Relaxed structures from a DFT study of Co on Al's site in ScAl7N8 (Cm)

They can include metastable forms and reference structures, such as a clean host or a free molecule. Learned potentials proposed many of the starting structures, and made any amorphous part.

A periodic cell (Al27CoN32Sc4, charge +4, net moment 2 μB), relaxed in DD-RSH-CAM with forces of up to 0.30 eV/Å left:
64
Lattice="-5.0116 6.3218 5.4805 5.0116 6.3218 -5.4805 -5.0257 6.3218 -5.484" pbc="T T T"
Al -0.008 11.049 -8.08
N -0.65 9.455 -7.379
Al -2.513 9.396 -7.269
N -0.554 12.646 -7.272
Al -2.435 12.657 -7.263
Al -2.532 15.798 -7.315
Co -0.752 6.518 -5.633
N 2.048 9.429 -5.481
N -3.108 9.469 -5.456
N -3.017 12.641 -5.478
N -3.065 15.77 -5.481
Al -5.033 9.469 -5.414
Sc -0.017 9.503 -5.45
Al -2.504 11.076 -4.557
Al -2.471 14.201 -4.565
N -5.607 7.958 -4.462
N -5.644 10.948 -4.506
N -0.626 11.18 -4.508
N -5.658 14.339 -4.505
N -5.362 17.311 -4.499
N -0.71 7.88 -4.426
Al -2.583 7.982 -4.43
Al 2.582 8.005 -4.437
Al -5.017 11.012 -2.765
Al -0.024 11.049 -2.757
Al -5.011 14.27 -2.776
N -3.111 4.698 -2.667
N 2.013 4.698 -2.696
Al -5.013 7.911 -2.662
N -3.125 7.896 -2.666
Al 0.017 7.859 -2.715
N 1.922 7.869 -2.708
N -3.116 11.027 -2.73
N -3.101 14.221 -2.742
Al 0.206 4.726 -2.365
N -0.619 6.265 -1.96
Al -7.576 12.595 -2.006
N -5.672 12.642 -1.994
Al -2.491 12.618 -2.014
N -5.642 9.495 -1.853
N -0.644 12.652 -1.948
Al -2.46 3.127 -1.819
N -0.542 3.142 -1.831
Al -2.526 6.297 -1.828
Al -2.464 9.469 -1.816
N -0.561 9.457 -1.839
Sc 0.029 0.078 -0.065
N -3.038 6.296 0.019
Al -4.995 6.355 0.041
Al -0.002 9.399 -0.049
N -2.939 9.475 0.027
Sc -4.992 9.631 0.029
N -7.831 12.583 0.011
Sc -0.061 6.335 0.052
N -2.983 12.503 0.08
N -4.117 11.975 0.289
Al -2.493 4.701 0.925
N -5.589 7.921 0.932
Al -2.507 7.879 0.934
Al -8.174 10.986 0.987
Al -2.253 10.841 1.068
N -3.138 4.692 2.724
Al -5.011 7.893 2.699
N -3.129 7.879 2.745

A periodic cell (Al27CoN32Sc4, charge +3, net moment 1 μB), relaxed in DD-RSH-CAM with forces of up to 0.16 eV/Å left:
64
Lattice="-5.0116 6.3218 5.4805 5.0116 6.3218 -5.4805 -5.0257 6.3218 -5.484" pbc="T T T"
Al 0.002 11.048 -8.196
N -0.635 9.482 -7.398
Al -2.516 9.46 -7.306
Al -2.423 12.643 -7.287
N -0.52 12.643 -7.286
Sc -5.012 6.321 -5.478
N 2.081 6.321 -5.452
N -3.031 9.47 -5.454
Sc -0.02 9.488 -5.478
N 2.037 9.478 -5.466
N -3.013 12.643 -5.487
N -3.032 15.816 -5.454
Al -4.987 9.477 -5.449
Al -4.987 15.809 -5.448
Al -2.541 7.876 -4.522
N -5.594 7.988 -4.49
Al 2.579 7.974 -4.494
N -5.615 10.986 -4.507
Al -2.481 11.078 -4.549
N -0.599 11.144 -4.494
Al -2.481 14.207 -4.549
N -5.615 14.299 -4.507
N -5.594 17.298 -4.49
N -0.62 7.789 -4.409
Al -4.962 10.962 -2.778
Al -4.962 14.324 -2.778
N -3.1 4.723 -2.718
Al 0.094 4.681 -2.683
N 1.954 4.749 -2.699
Al -5.009 7.916 -2.716
N -3.1 7.919 -2.717
N 1.954 7.893 -2.699
Al 0.094 7.96 -2.683
N -3.083 11.038 -2.731
Al 0.008 11.083 -2.735
N -3.083 14.248 -2.731
N -0.683 6.321 -2.028
N -5.61 12.643 -1.997
N -5.645 9.482 -1.918
Al -7.553 12.642 -1.856
Al -2.514 12.643 -1.924
N -0.646 12.643 -1.912
Al -2.452 3.164 -1.81
N -0.535 3.154 -1.805
Al -2.657 6.321 -1.826
Al -7.527 9.503 -1.825
Al -2.451 9.479 -1.81
N -0.534 9.488 -1.805
N -3.023 6.321 0.028
Sc -0.039 6.321 -0.007
Sc -5.032 9.476 0.003
N -2.974 9.485 0.013
N -7.951 12.643 -0.015
Co -4.989 12.643 -0.011
Al -4.997 6.321 0.05
Al -2.488 4.725 0.954
N -5.611 7.819 0.987
Al -2.488 7.918 0.954
Al -2.433 10.989 0.987
Al -7.552 11.088 0.958
N -5.632 11.175 1.071
Al -5.004 7.881 2.745
N -3.099 4.747 2.758
N -3.099 7.895 2.758

A periodic cell (Al27CoN32Sc4, charge +2, net moment 2 μB), relaxed in DD-RSH-CAM with forces of up to 0.34 eV/Å left:
64
Lattice="-5.0116 6.3218 5.4805 5.0116 6.3218 -5.4805 -5.0257 6.3218 -5.484" pbc="T T T"
Al -0.011 11.047 -8.189
N -0.637 9.467 -7.405
Al -2.514 9.458 -7.309
Al -2.441 12.644 -7.29
N -0.538 12.642 -7.287
Al -2.523 15.807 -7.319
Sc -4.934 6.334 -5.495
N 2.149 6.32 -5.464
Co -0.453 6.398 -5.545
N -3.052 9.483 -5.461
Sc -0.002 9.502 -5.481
N 2.056 9.473 -5.471
N -2.992 12.646 -5.483
Al -5.007 15.802 -5.467
N -3.039 15.807 -5.462
Al -5.002 9.471 -5.444
N -5.583 7.958 -4.491
Al -2.512 7.951 -4.488
Al 2.575 7.961 -4.498
N -5.612 10.962 -4.51
Al -2.477 11.087 -4.548
N -0.595 11.162 -4.495
Al -2.474 14.199 -4.548
N -5.621 14.326 -4.516
N -5.566 17.326 -4.509
N -0.615 7.846 -4.447
Al -4.977 11.011 -2.769
Al -4.984 14.269 -2.773
N -3.123 4.716 -2.692
N 1.959 4.737 -2.71
Al -5.005 7.909 -2.706
N -3.099 7.913 -2.706
Al 0.049 7.882 -2.707
N 1.944 7.888 -2.712
N -3.08 11.041 -2.733
Al 0.006 11.068 -2.737
N -3.081 14.237 -2.737
Al 0.086 4.709 -2.621
N -0.639 6.292 -1.975
N -5.64 9.486 -1.904
Al -7.497 12.633 -1.922
N -5.572 12.632 -1.929
Al -2.511 12.639 -1.903
N -0.624 12.639 -1.905
Al -2.448 3.148 -1.811
N -0.53 3.136 -1.804
Al -2.541 6.313 -1.838
Al -2.449 9.483 -1.814
N -0.534 9.472 -1.819
Al -4.984 6.331 0.036
N -3.024 6.322 0.019
Sc -0.033 6.321 0
Sc -5.035 9.52 0.013
N -2.984 9.499 0.013
N -7.805 12.643 -0.007
Al -2.47 4.722 0.939
Al -2.479 7.92 0.938
N -5.595 7.843 0.973
Al -7.604 11.025 1.002
Al -2.42 11.005 0.981
N -5.684 11.173 1.136
N -3.095 4.738 2.75
Al -4.999 7.879 2.743
N -3.094 7.887 2.751

A periodic cell (Al27CoN32Sc4, charge +1, net moment 5 μB), relaxed in DD-RSH-CAM with forces of up to 0.24 eV/Å left:
64
Lattice="-5.0116 6.3218 5.4805 5.0116 6.3218 -5.4805 -5.0257 6.3218 -5.484" pbc="T T T"
Al 0.018 11.049 -8.218
N -0.632 9.489 -7.413
Al -2.519 9.475 -7.323
Al -2.439 12.642 -7.301
N -0.528 12.642 -7.306
Co 0.01 6.321 -5.472
N 1.973 6.321 -5.459
Al -4.998 9.48 -5.456
N -3.033 9.474 -5.464
Sc -0.011 9.487 -5.49
N 2.049 9.485 -5.485
Sc -5.03 12.642 -5.474
N -2.963 12.642 -5.483
Al -4.998 15.804 -5.455
N -3.034 15.809 -5.464
N -0.583 7.784 -4.489
Al -2.507 7.879 -4.54
N -5.61 7.983 -4.503
Al 2.552 7.952 -4.516
N -5.608 10.968 -4.499
Al -2.467 11.078 -4.545
N -0.584 11.145 -4.499
Al -2.467 14.206 -4.545
N -5.608 14.316 -4.498
N -5.61 17.301 -4.502
Al -4.987 11.014 -2.75
N -3.079 4.729 -2.731
Al 0.041 4.765 -2.699
N 1.939 4.75 -2.719
Al -4.993 7.913 -2.738
N -3.079 7.912 -2.731
Al 0.041 7.875 -2.699
N 1.939 7.89 -2.718
N -3.084 11.043 -2.733
Al 0.024 11.082 -2.738
N -3.083 14.241 -2.732
Al -4.986 14.269 -2.75
N -0.623 6.32 -1.925
N -5.644 9.473 -1.932
Al -2.518 12.642 -1.887
N -0.639 12.642 -1.931
Al -2.439 3.162 -1.83
N -0.523 3.161 -1.829
Al -2.512 6.32 -1.839
Al -7.531 9.488 -1.842
Al -2.439 9.479 -1.828
N -0.523 9.479 -1.829
Al -7.477 12.642 -1.832
N -5.539 12.642 -1.837
Al -4.986 6.32 0.029
N -3.032 6.32 0.015
Sc -5.023 9.475 -0.009
N -2.963 9.478 -0.003
N -7.978 12.642 -0.006
Sc 0 12.642 -0.008
Al -2.466 4.729 0.943
Al -2.466 7.911 0.943
Al -7.518 11.082 0.94
N -5.595 7.817 0.981
Al -2.459 11.012 0.963
N -5.594 11.178 0.991
Al -4.987 7.881 2.742
N -3.075 4.757 2.757
N -3.074 7.884 2.757

A periodic cell (Al27CoN32Sc4, net moment 4 μB), relaxed in DD-RSH-CAM:
64
Lattice="-5.0116 6.3218 5.4805 5.0116 6.3218 -5.4805 -5.0257 6.3218 -5.484" pbc="T T T"
Al 0.017 11.041 -8.211
N -0.635 9.479 -7.412
Al -2.521 9.479 -7.327
Al -2.448 12.642 -7.308
N -0.534 12.642 -7.304
Al -2.52 15.805 -7.327
Co 0.007 6.32 -5.467
N 2.044 6.32 -5.473
Al -4.994 9.479 -5.455
N -3.041 9.483 -5.469
Sc -0.016 9.471 -5.478
N 2.051 9.478 -5.48
Sc -5.028 12.642 -5.477
N -2.962 12.642 -5.484
Al -4.994 15.805 -5.455
N -3.041 15.801 -5.469
N -0.615 7.829 -4.458
Al -2.492 7.887 -4.532
Al 2.559 7.92 -4.536
N -5.596 7.992 -4.492
N -5.608 10.966 -4.507
Al -2.467 11.077 -4.543
N -0.584 11.147 -4.503
Al -2.466 14.207 -4.543
N -5.608 14.318 -4.507
N -5.596 17.292 -4.492
Al -4.991 11.031 -2.752
Al -4.991 14.253 -2.752
N -3.088 4.726 -2.717
Al 0.028 4.757 -2.717
N 1.938 4.753 -2.725
Al -4.994 7.921 -2.731
N -3.088 7.914 -2.716
Al 0.028 7.883 -2.717
N 1.938 7.888 -2.725
N -3.08 11.047 -2.733
Al 0.027 11.081 -2.741
N -3.08 14.238 -2.733
N -0.625 6.32 -1.92
N -5.646 9.483 -1.931
N -5.549 12.642 -1.888
Al -2.502 12.642 -1.857
N -0.618 12.642 -1.946
Al -2.441 3.157 -1.824
N -0.525 3.153 -1.818
Al -2.513 6.32 -1.839
Al -2.441 9.484 -1.824
N -0.525 9.488 -1.818
Al -7.466 12.642 -1.838
Al -4.988 6.32 0.028
N -3.033 6.32 0.018
Sc -5.028 9.492 0.002
N -2.96 9.484 0
N -7.98 12.642 -0.007
Sc -0.021 12.642 -0.005
Al -2.464 4.722 0.941
Al -2.464 7.919 0.941
Al -2.452 11.042 0.944
Al -7.504 11.075 0.949
N -5.596 7.816 0.978
N -5.627 11.134 1.022
Al -4.984 7.881 2.74
N -3.077 4.75 2.752
N -3.077 7.89 2.752

A periodic cell (Al27CoN32Sc4, charge -1, net moment 3 μB), relaxed in DD-RSH-CAM with forces of up to 0.15 eV/Å left:
64
Lattice="-5.0116 6.3218 5.4805 5.0116 6.3218 -5.4805 -5.0257 6.3218 -5.484" pbc="T T T"
Al 0.019 11.035 -8.2
N -0.641 9.472 -7.416
Al -2.523 9.479 -7.329
Al -2.452 12.642 -7.311
N -0.539 12.642 -7.303
Al -2.524 15.805 -7.329
Co 0.056 6.32 -5.47
N 2.194 6.32 -5.469
Al -4.987 9.474 -5.453
N -3.045 9.488 -5.474
Sc -0.017 9.465 -5.476
N 2.058 9.472 -5.478
Sc -5.027 12.642 -5.47
N -2.96 12.642 -5.484
Al -4.988 15.809 -5.454
N -3.045 15.796 -5.474
Al -2.486 7.883 -4.527
Al 2.579 7.914 -4.534
N -5.575 8.004 -4.476
N -5.611 10.96 -4.526
Al -2.466 11.073 -4.541
N -0.586 11.151 -4.51
Al -2.466 14.211 -4.541
N -5.611 14.324 -4.526
N -5.574 17.279 -4.476
N -0.643 7.914 -4.423
Al -5.011 11.047 -2.761
Al -5.01 14.237 -2.761
N -3.093 4.724 -2.699
Al 0.014 4.749 -2.722
N 1.934 4.754 -2.724
Al -4.993 7.927 -2.719
N -3.094 7.916 -2.699
Al 0.013 7.892 -2.722
N 1.934 7.886 -2.724
N -3.088 11.049 -2.734
Al 0.023 11.078 -2.748
N -3.088 14.236 -2.733
N -5.589 12.642 -1.976
N -0.605 12.642 -1.969
N -0.622 6.32 -1.909
N -5.654 9.49 -1.935
Al -2.49 12.642 -1.85
Al -2.438 3.15 -1.821
N -0.526 3.142 -1.805
Al -2.509 6.32 -1.838
Al -2.44 9.491 -1.822
N -0.528 9.499 -1.805
Al -7.464 12.642 -1.84
Al -4.989 6.32 0.026
N -3.034 6.32 0.019
Sc -5.029 9.497 0.004
N -2.954 9.49 0.003
N -8.007 12.642 -0.007
Sc -0.07 12.642 -0.006
Al -2.465 4.717 0.942
Al -2.465 7.923 0.942
Al -2.432 11.048 0.946
N -5.599 7.811 0.971
Al -7.497 11.078 0.953
N -5.654 11.049 1.057
N -3.089 4.742 2.745
Al -4.988 7.885 2.732
N -3.089 7.899 2.745

A periodic cell (Al27CoN32Sc4, charge -2, net moment 2 μB), relaxed in DD-RSH-CAM with forces of up to 0.12 eV/Å left:
64
Lattice="-5.0116 6.3218 5.4805 5.0116 6.3218 -5.4805 -5.0257 6.3218 -5.484" pbc="T T T"
Al 0.007 11.04 -8.192
N -0.65 9.481 -7.415
Al -2.529 9.483 -7.331
Al -2.459 12.643 -7.31
N -0.547 12.642 -7.302
Al -2.538 15.8 -7.328
N 2.291 6.338 -5.471
Sc -0.014 9.418 -5.475
N -3.039 9.479 -5.476
N 2.066 9.472 -5.465
N -2.95 12.648 -5.479
Al -4.996 15.811 -5.465
N -3.067 15.799 -5.477
Al -4.978 9.48 -5.429
Sc -5.018 12.635 -5.436
Al -2.45 11.067 -4.557
Al -2.443 14.233 -4.55
Al -2.477 7.859 -4.536
Al 2.586 7.918 -4.523
N -5.565 8.01 -4.468
N -5.592 10.957 -4.483
N -0.571 11.14 -4.533
N -5.605 14.333 -4.529
N -5.57 17.275 -4.47
N -0.638 7.856 -4.438
N -3.05 11.046 -2.759
Al 0.025 11.077 -2.766
Al -5.011 14.258 -2.768
N -3.117 4.729 -2.675
Al 0.001 4.751 -2.694
N 1.926 4.757 -2.729
Al -4.995 7.925 -2.716
N -3.092 7.912 -2.7
Al 0.008 7.872 -2.738
N 1.924 7.878 -2.723
Al -4.989 11.063 -2.655
N -3.079 14.245 -2.734
N -5.69 9.456 -1.951
N -0.597 12.648 -2.003
N -5.639 12.698 -2.028
N -0.625 6.325 -1.875
Al -2.486 12.636 -1.855
N -0.528 3.139 -1.778
Al -2.438 3.158 -1.81
Al -2.511 6.322 -1.823
Al -2.43 9.492 -1.827
N -0.521 9.498 -1.821
Al -7.488 12.656 -1.845
Co -4.947 12.469 -0.082
Al -4.989 6.338 0.029
N -3.029 6.316 0.032
N -2.906 9.474 0
Sc -4.993 9.621 -0.037
N -8.042 12.637 -0.015
Sc -0.123 12.645 -0.017
N -5.583 7.849 0.944
Al -2.459 7.922 0.942
Al -2.437 11.05 0.929
Al -2.445 4.714 0.956
Al -7.538 11.08 0.966
N -5.729 11.043 1.143
N -3.094 4.742 2.744
Al -4.994 7.903 2.707
N -3.101 7.915 2.737

A periodic cell (Al27CoN32Sc4, charge -3, net moment 1 μB), relaxed in DD-RSH-CAM with forces of up to 0.14 eV/Å left:
64
Lattice="-5.0116 6.3218 5.4805 5.0116 6.3218 -5.4805 -5.0257 6.3218 -5.484" pbc="T T T"
Al 0.008 11.039 -8.188
N -0.694 9.514 -7.43
Al -2.549 9.484 -7.333
Al -2.461 12.644 -7.315
N -0.551 12.642 -7.308
Al -2.548 15.797 -7.331
Sc 0.025 9.301 -5.523
N -3.056 9.478 -5.483
N 2.115 9.491 -5.465
N -2.937 12.639 -5.486
N -3.06 15.808 -5.48
N 2.381 6.325 -5.449
Al -4.986 9.484 -5.436
Sc -5.006 12.643 -5.399
Al -4.989 15.801 -5.441
Al -2.424 11.048 -4.569
N -0.553 11.109 -4.565
Al -2.425 14.233 -4.573
Al -2.517 7.861 -4.523
Al 2.598 7.927 -4.534
N -5.549 8.016 -4.461
N -5.583 10.951 -4.48
N -5.584 14.333 -4.486
N -5.553 17.268 -4.463
N -0.703 7.858 -4.374
N -3.037 11.039 -2.772
Al 0.004 11.06 -2.791
N -3.039 14.244 -2.774
N -3.11 4.726 -2.673
Al -0.006 4.769 -2.711
N 1.917 4.764 -2.73
Al -5.001 7.924 -2.705
N -3.108 7.906 -2.673
Al -0.009 7.87 -2.714
N 1.912 7.876 -2.733
Al -4.99 14.236 -2.655
Al -4.987 11.05 -2.648
N -5.72 12.644 -2.09
N -5.706 9.45 -1.951
N -0.604 12.642 -2.026
Al -7.533 12.642 -1.852
Al -2.431 3.145 -1.814
N -0.524 3.147 -1.794
Al -2.508 6.316 -1.808
N -0.623 6.32 -1.842
Al -2.436 9.492 -1.813
N -0.528 9.494 -1.799
Al -2.506 12.641 -1.85
Co -4.889 12.637 -0.162
Al -4.982 6.32 0.027
N -3.02 6.319 0.043
N -2.896 9.473 0.02
Sc -4.99 9.67 -0.044
N -8.077 12.642 -0.016
Sc -0.17 12.644 -0.026
N -5.565 7.854 0.918
Al -2.419 11.041 0.945
Al -2.44 4.717 0.966
Al -2.44 7.922 0.964
Al -7.528 11.102 0.957
N -5.715 11.105 1.114
N -3.124 4.723 2.741
Al -5.007 7.903 2.693
N -3.123 7.915 2.738

A periodic cell (Al27CoN32Sc4, charge -4), relaxed in DD-RSH-CAM:
64
Lattice="-5.0116 6.3218 5.4805 5.0116 6.3218 -5.4805 -5.0257 6.3218 -5.484" pbc="T T T"
Al -0.077 11.032 -8.198
N -0.644 9.433 -7.417
Al -2.512 9.454 -7.304
Al -2.431 12.654 -7.284
N -0.54 12.676 -7.296
N 2.414 6.452 -5.54
Sc -0.003 9.381 -5.492
Al -4.967 9.476 -5.48
N -3.036 9.461 -5.459
N 2.075 9.489 -5.485
Sc -5.001 12.632 -5.477
N -2.934 12.665 -5.457
N -3.172 15.783 -5.51
Co 0.401 5.941 -5.053
Al -2.484 7.817 -4.563
Al -2.443 11.06 -4.566
N -0.567 11.133 -4.567
Al -2.443 14.275 -4.572
N -0.653 7.851 -4.458
Al 2.607 7.961 -4.525
N -5.59 10.948 -4.536
N -5.595 14.303 -4.538
N -5.637 17.275 -4.483
N -5.554 8.054 -4.445
Al 0.107 4.873 -2.906
Al 0.033 7.833 -2.789
N -3.069 11.039 -2.762
Al 0.034 11.069 -2.798
Al -5.007 14.215 -2.771
N -3.075 14.268 -2.77
N -3.211 4.729 -2.66
N -3.093 7.886 -2.731
N 1.958 7.902 -2.714
Al -4.983 7.957 -2.701
Al -5.007 11.071 -2.737
N 2.039 4.743 -2.574
N -5.641 12.65 -2.092
N -0.603 12.64 -2.07
N -0.632 6.329 -1.893
Al -2.417 9.449 -1.862
N -5.655 9.512 -1.914
N -0.519 9.491 -1.881
Al -2.495 12.666 -1.898
Al -2.42 3.186 -1.849
N -0.508 3.153 -1.822
Al -2.517 6.3 -1.849
Al -7.538 9.498 -1.825
Al -7.464 12.643 -1.833
N -2.826 9.378 -0.068
N -8.156 12.654 -0.055
N -3.03 6.295 0.022
Al -4.983 6.355 0.02
Al -0.075 9.483 -0.008
Sc -4.942 9.743 0.03
Sc -0.269 12.662 -0.037
Al -2.444 4.716 0.936
N -5.572 7.881 0.918
Al -2.441 7.892 0.924
Al -7.728 11.082 0.932
Al -2.643 11.077 0.906
N -5.992 11.036 1.125
N -3.087 4.733 2.726
Al -4.986 7.917 2.688
N -3.092 7.903 2.724

A periodic cell (Al27CoN32Sc4, charge -4, net moment 2 μB), relaxed in DD-RSH-CAM with forces of up to 0.15 eV/Å left:
64
Lattice="-5.0116 6.3218 5.4805 5.0116 6.3218 -5.4805 -5.0257 6.3218 -5.484" pbc="T T T"
Al -0.089 11.04 -8.186
N -0.641 9.437 -7.407
Al -2.509 9.471 -7.302
Al -2.421 12.665 -7.275
N -0.531 12.682 -7.287
Al -2.536 15.801 -7.309
N 2.459 6.438 -5.544
Sc 0.017 9.396 -5.495
N -3.031 9.47 -5.457
N 2.095 9.493 -5.477
Sc -4.997 12.619 -5.499
N -2.935 12.666 -5.456
N -3.209 15.752 -5.528
Al -4.962 9.495 -5.445
Al -2.497 7.833 -4.555
Al -2.435 11.068 -4.572
N -0.554 11.129 -4.57
Al -2.439 14.276 -4.574
N -0.652 7.846 -4.471
Al 2.632 7.959 -4.53
N -5.567 10.976 -4.471
N -5.595 14.271 -4.523
N -5.603 17.274 -4.479
N -5.532 8.053 -4.437
Al 0.095 4.806 -2.944
Al 0.024 7.846 -2.784
N -3.038 11.054 -2.774
Al 0.045 11.069 -2.8
Al -4.993 14.235 -2.767
N -3.064 14.265 -2.761
N -3.085 7.895 -2.726
N 1.944 7.885 -2.738
Al -4.979 7.955 -2.69
N -3.227 4.727 -2.636
N 2.072 4.768 -2.575
Al -4.98 11.071 -2.617
N -0.565 12.642 -2.07
N -5.631 12.7 -1.983
Al -2.505 6.296 -1.861
N -0.613 6.305 -1.937
N -5.681 9.473 -1.905
Al -2.415 9.47 -1.868
N -0.515 9.487 -1.892
Al -2.449 12.663 -1.903
N -0.501 3.146 -1.792
Al -2.408 3.191 -1.847
Al -7.493 12.654 -1.827
N -2.784 9.4 -0.07
N -3.011 6.3 0.018
Al -4.968 6.351 0.021
Al -0.105 9.467 -0.006
Co -4.94 12.363 0.017
N -8.138 12.656 -0.042
Sc -0.258 12.661 -0.034
Sc -4.939 9.727 0.052
Al -2.42 4.721 0.948
N -5.571 7.853 0.926
Al -2.439 7.901 0.922
Al -7.802 11.042 0.942
Al -2.665 11.093 0.924
N -6.073 10.929 1.157
N -3.074 4.739 2.732
Al -4.973 7.928 2.688
N -3.078 7.911 2.726

A periodic cell (Al27CoN32Sc4, charge +2, net moment 2 μB), relaxed in DD-RSH-CAM with forces of up to 0.15 eV/Å left:
64
Lattice="-5.0116 6.3218 5.4805 5.0116 6.3218 -5.4805 -5.0257 6.3218 -5.484" pbc="T T T"
Al 0.016 11.051 -8.186
N -0.621 9.475 -7.384
Al -2.515 9.477 -7.325
Al -2.437 12.641 -7.299
N -0.535 12.643 -7.294
N 2.228 6.321 -5.468
Sc -0.012 9.437 -5.467
Al -4.995 9.489 -5.472
N -3.032 9.484 -5.469
N 2.04 9.462 -5.47
N -2.986 12.637 -5.491
N -3.046 15.795 -5.468
Al -4.994 15.808 -5.449
Al -2.465 11.087 -4.553
Al -2.469 14.194 -4.554
Al -2.599 7.949 -4.474
N -5.543 7.967 -4.51
Al 2.616 7.959 -4.506
N -5.611 10.964 -4.523
N -0.574 11.119 -4.516
N -5.603 14.318 -4.514
N -5.56 17.318 -4.491
N -0.681 7.785 -4.35
Al -4.979 11.02 -2.776
Al -4.972 14.27 -2.768
N -3.094 4.724 -2.7
Al 0.055 4.757 -2.721
N 1.951 4.752 -2.723
Al -5.013 7.92 -2.708
N -3.118 7.929 -2.687
N 1.968 7.905 -2.721
N -3.072 11.054 -2.739
Al 0.023 11.081 -2.748
N -3.071 14.238 -2.736
Al 0.094 7.937 -2.636
N -0.633 6.351 -1.993
N -5.643 9.499 -1.927
Al -2.483 12.646 -1.906
N -0.598 12.647 -1.916
Al -7.503 12.652 -1.942
N -5.58 12.65 -1.938
Al -2.441 3.153 -1.816
N -0.525 3.169 -1.823
Al -2.537 6.33 -1.843
Al -7.518 9.505 -1.834
Al -2.438 9.498 -1.814
N -0.52 9.506 -1.808
Co -5.566 12.566 -0.068
Al -4.978 6.311 0.027
N -3.017 6.32 0.014
Sc -0.027 6.321 -0.015
Sc -5.003 9.466 -0.006
N -2.944 9.494 0.005
Sc -9.941 12.629 -0.016
N -7.799 12.643 -0.009
Al -2.469 4.72 0.93
Al -2.46 7.922 0.93
N -5.598 7.803 0.976
Al -7.535 10.996 0.997
Al -2.412 11.002 0.976
N -5.641 11.107 1.029
N -3.087 4.75 2.74
Al -4.994 7.899 2.733
N -3.088 7.907 2.738

A periodic cell (Al27CoN32Sc4, charge +2, net moment 4 μB), relaxed in DD-RSH-CAM with forces of up to 0.16 eV/Å left:
64
Lattice="-5.0116 6.3218 5.4805 5.0116 6.3218 -5.4805 -5.0257 6.3218 -5.484" pbc="T T T"
Al 0.016 11.053 -8.208
N -0.633 9.49 -7.412
Al -2.522 9.472 -7.321
Al -2.439 12.642 -7.299
N -0.529 12.642 -7.305
N 2.034 6.321 -5.467
Al -4.998 9.485 -5.462
N -3.029 9.468 -5.466
Sc -0.015 9.487 -5.495
N 2.044 9.485 -5.484
Sc -5.031 12.642 -5.465
N -2.963 12.642 -5.482
Al -4.998 15.8 -5.462
N -3.03 15.815 -5.466
Al -2.471 11.074 -4.55
Al -2.471 14.211 -4.55
N -0.574 7.764 -4.483
Al -2.523 7.886 -4.533
N -5.605 7.977 -4.506
Al 2.565 7.989 -4.495
N -5.615 10.965 -4.5
N -0.588 11.141 -4.499
N -5.615 14.319 -4.5
N -5.606 17.307 -4.505
Al -4.984 10.996 -2.762
Al -4.984 14.287 -2.762
N -3.081 4.728 -2.73
N 1.937 4.748 -2.718
Al 0.045 4.773 -2.674
Al -4.995 7.909 -2.728
N -3.08 7.913 -2.73
Al 0.046 7.868 -2.674
N 1.938 7.892 -2.718
N -3.087 11.04 -2.737
Al 0.019 11.069 -2.742
N -3.087 14.243 -2.736
N -0.631 6.321 -1.92
N -5.645 9.471 -1.932
Al -2.521 12.642 -1.937
N -0.648 12.642 -1.928
Al -2.441 3.163 -1.83
N -0.526 3.164 -1.831
Al -2.52 6.32 -1.835
Al -7.534 9.49 -1.841
Al -2.441 9.478 -1.829
N -0.526 9.477 -1.83
Al -7.491 12.642 -1.838
N -5.53 12.642 -1.832
Al -4.987 6.32 0.032
N -3.036 6.32 0.016
Sc -5.027 9.475 -0.015
N -2.968 9.477 -0.003
Sc -10.021 12.642 -0.014
N -7.952 12.642 -0.005
Co -4.992 12.643 -0.014
Al -2.473 4.735 0.941
Al -2.473 7.905 0.941
Al -7.535 11.076 0.948
N -5.6 7.821 0.981
Al -2.447 10.974 0.986
N -5.587 11.197 0.997
Al -4.992 7.894 2.738
N -3.078 4.759 2.759
N -3.077 7.881 2.76

A periodic cell (Al27CoN32Sc4, charge +1, net moment 1 μB), relaxed in DD-RSH-CAM with forces of up to 0.25 eV/Å left:
64
Lattice="-5.0116 6.3218 5.4805 5.0116 6.3218 -5.4805 -5.0257 6.3218 -5.484" pbc="T T T"
Al 0.009 11.045 -8.202
N -0.632 9.475 -7.409
Al -2.519 9.463 -7.322
Al -2.444 12.636 -7.29
N -0.538 12.636 -7.296
N 2.099 6.314 -5.465
Al -4.993 9.463 -5.459
N -3.023 9.46 -5.462
Sc -0.017 9.454 -5.484
N 2.04 9.465 -5.478
N -2.966 12.635 -5.474
Al -4.992 15.809 -5.46
N -3.022 15.812 -5.461
Sc -5.035 12.637 -5.442
Al -2.52 7.868 -4.513
N -5.597 7.964 -4.499
Al 2.568 7.954 -4.498
N -5.619 10.933 -4.524
Al -2.465 11.065 -4.545
N -0.582 11.13 -4.508
Al -2.465 14.205 -4.546
N -5.619 14.34 -4.525
N -5.597 17.308 -4.5
N -0.617 7.801 -4.409
Al -4.998 11.016 -2.776
Al -4.998 14.256 -2.777
N -3.096 4.725 -2.711
N 1.939 4.745 -2.708
Al 0.04 4.761 -2.66
Al -5.002 7.906 -2.721
N -3.096 7.902 -2.71
Al 0.041 7.868 -2.66
N 1.94 7.884 -2.709
N -3.086 11.036 -2.741
Al 0.019 11.068 -2.745
N -3.086 14.238 -2.741
N -5.559 12.636 -1.987
N -0.624 6.315 -1.884
N -5.645 9.476 -1.928
Al -7.456 12.636 -1.874
Al -2.519 12.637 -1.915
N -0.641 12.636 -1.935
N -0.531 3.145 -1.818
Al -2.449 3.152 -1.825
Al -2.516 6.313 -1.822
Al -7.532 9.488 -1.84
Al -2.45 9.477 -1.827
N -0.533 9.484 -1.818
Co -5.048 12.636 -0.066
Al -4.986 6.315 0.031
N -3.037 6.315 0.025
Sc -5.028 9.497 -0.004
N -2.97 9.486 0.002
Sc -10.008 12.635 -0.021
N -7.937 12.637 -0.021
Al -2.474 4.717 0.94
Al -2.474 7.912 0.941
N -5.594 7.821 0.973
Al -2.444 10.996 0.983
Al -7.532 11.084 0.966
N -5.629 11.149 1.072
Al -4.993 7.882 2.735
N -3.089 4.741 2.751
N -3.088 7.887 2.752
